According to r2SCAN+rVV10, RbAgThTe3 (No. 63) has an avg. Bader vol. (Rb) of 28.8 Å^3, an avg. Bader vol. (Ag) of 23.0 Å^3, an avg. Bader vol. (Th) of 23.6 Å^3 and an avg. Bader vol. (Te) of 44.8 Å^3.

At the r2SCAN+rVV10 level, BaAuSb (No. 194) shows a 11 component of the elastic stiffness tensor in Voigt notation of 120 GPa, a 12 component of the elastic stiffness tensor in Voigt notation of 47.5 GPa, a 13 component of the elastic stiffness tensor in Voigt notation of 25.9 GPa, a 33 component of the elastic stiffness tensor in Voigt notation of 66.2 GPa and a 44 component of the elastic stiffness tensor in Voigt notation of 27.8 GPa.

At the r2SCAN meta-GGA level, Lu3GaSe2 (No. 71) shows an optical dielectric constant (real part, 633 nm) of 2.8 and an Im(ε) at 633 nm of 11.

According to r2SCAN meta-GGA, Ca2GaAl2 (No. 12) has a Ga–Al nearest-neighbor distance of 2.64 Å and a Ca–Al nearest-neighbor distance of 3.15 Å.

At the r2SCAN+rVV10 level, Tl2MnGaSe4 (No. 82) shows an EFG tensor eigenvalue V_zz for Mn of 4.20 ×10²¹ V/m², an asymmetry parameter η of the Mn EFG tensor of 0.02, a magnitude of C_Q(Mn) of 33.5 MHz, a Mn NQR frequency ν_NQR (highest line) of 10.0 MHz, an EFG tensor eigenvalue V_zz for Ga of 3.73 ×10²¹ V/m² and an asymmetry parameter η of the Ga EFG tensor of 0.04.

According to r2SCAN+U, LiCrSnCl6 (P-31c) has a Cr 3d electron count per atom (filled states) of 4.4, an occupied Cr 3d band center relative to the valence band maximum of -2.94 eV, a Sn 5s electron count per atom (filled states) of 1.9, an occupied Sn 5s band center relative to the valence band maximum of -4.74 eV, a Sn 5p electron count per atom (filled states) of 1.2 and a Cl 3p electron count per atom (filled states) of 5.5.

At the r2SCAN+rVV10 level, BaCaCdBi2 (No. 36) shows an EFG tensor eigenvalue V_zz for Ba of -2.03 ×10²¹ V/m², an asymmetry parameter η of the Ba EFG tensor of 0.99, a magnitude of C_Q(Ba) of 11.6 MHz, a Ba NQR frequency ν_NQR (highest line) of 6.68 MHz, an EFG tensor eigenvalue V_zz for Ca of 1.04 ×10²¹ V/m² and an asymmetry parameter η of the Ca EFG tensor of 0.09.

At the r2SCAN+rVV10 level, Pb(HF)2(AsF6)2 (No. 2) shows a ΔE_f of -2.25 eV atom⁻¹.